formula  space group  case  method  remark  result
cubic Zr3Ti2TaO  Fd-3m  -  DFT (r2SCAN)  -  formation energy per atom -0.81 eV per atom
monoclinic GaAlS3  Cc  -  DFT (r2SCAN)  -  magnetic moment 0.00 Bohr magnetons per atom
triclinic Bi6Mo2TeO18  P1  -  DFT (r2SCAN)  -  volume 13.7 Å3/atom
inverse trirutile Cr2TeO6  -  -  r2SCAN+U  -  shear modulus 117 GPa; Young's modulus E 299 GPa
cubic Pb2Si3O6(TeO3)2  P2_13  -  DFT (r2SCAN)  -  density ρ 5.82 g/cm^3; ΔE vs. competing phases 51 meV per atom; cohesive energy per atom 5.09 eV per atom
cubic La3Au3Sb4  I-43d  temperature: 300, bands: hse06, carriers: electrons, doping: 19  perturbation theory (r2SCAN)  -  optical dielectric constant (AMSET input) 22.7
CsSnBi  C2221  -  hybrid DFT (HSE06)  -  computed E_gap 1.62 eV
(1 0 0) cubic Fe3Zn surface  Fm-3m  -  DFT (r2SCAN)  -  surface energy γ 2.10 J m⁻²
hexagonal Nd3Sc2Ge3  P6_3/mcm  -  DFT-PBEsol  -  density ρ 6.44 g/cm^3; ΔE vs. competing phases 37 meV per atom; electronic density of states at the Fermi level N(EF) 1.25 per eV per atom
(1 1 1) monoclinic NaGeTe2 surface  P2/m  -  DFT (r2SCAN)  perhaps lowered by a distortion  surface energy γ 0.19 J m⁻²
orthorhombic lead pyrotantalate (Pb2Ta2O7)  Cmc2_1  -  DFT (r2SCAN)  -  shear modulus 59 GPa; Young's modulus E 148 GPa
tetragonal CoNi2Ga7  I4/mmm  -  DFT (r2SCAN)  -  formation energy per atom -0.23 eV per atom
tetragonal KBa3Hf2Nb2O12  P4/mmm  -  r2SCAN+rVV10  -  formation energy per atom -3.37 eV per atom
cubic Ba2BiHfO6  Fm-3m  -  DFT (r2SCAN)  -  bulk modulus K 139 GPa
monoclinic Tl3MoF6  P2_1/c  gap: HSE06, wavelength: 215, thickness: 500  r2SCAN+U with independent particles and HSE06's gap  -  variation of the optical absorption onset with polarisation 0.04 eV; α(215 nm) 58.35 per μm; theoretical maximum solar cell efficiency for a film 500 nm thick 4.1 %; high-frequency dielectric constant ε∞ in the independent-particle approximation 3.50; Abbe number (νd) 17.8
Zn2GeSiN4  P21  -  DD-RSH-CAM with spin-orbit coupling  -  computed E_gap 4.80 eV
(0 0 1) triclinic K2PrSbS4 surface  P-1  -  r2SCAN+rVV10  -  surface energy γ 0.45 J m⁻²
monoclinic MgTa4O11  C2  -  DFT (r2SCAN)  -  bulk modulus K 155 GPa
triclinic MnAlNbO5  P-1  -  r2SCAN+U  -  largest local moment 4.16 μ_B; net magnetization 0.00 T; energy of the lowest non-ferromagnetic order relative to the ferromagnetic state -1 meV per magnetic atom
(11-23) rhombohedral K2Mg2Zn15 surface  R-3m  -  DFT (r2SCAN)  -  surface energy γ 0.63 J m⁻²
(1 1 0) cubic Nb4Ga2C surface  Fd-3m  -  DFT (r2SCAN)  -  surface energy γ 2.37 J m⁻²
orthorhombic CaMnNI  Pmmn  -  DFT (r2SCAN)  -  largest local moment 3.53 μ_B; net magnetization 0.00 T; energy of the lowest non-ferromagnetic order relative to the ferromagnetic state -481 meV per magnetic atom
Be4Te3S  I-42m  -  r2SCAN+rVV10  -  volume 20.1 Å3/atom
tetragonal Ca3Cd  P4_2/n  -  DFT-PBEsol  -  shear modulus 9 GPa; Young's modulus E 24 GPa